First-principles data

- chalcopyrite CdGeAs2 (I-42d, tetragonal), uniaxial [110] strain of +1.5%: DFT-r2SCAN strain energy per atom 1.349 meV/atom, uniaxial tensile stress (negative in compression) 1.128 GPa
- trigonal Hf3ScP4 (P3m1, trigonal): DFT-r2SCAN (remark: without LO-TO splitting) highest Γ-point phonon frequency 378 cm-1